We ran r2SCAN on a neutral Ga-on-Ni antisite in LaRh2NiGa4 in R-3m (32-atom cell) and found that its mean outward shift of the defect site's first shell of neighbours is 0.044 Å and its largest shift of a host atom is 0.148 Å.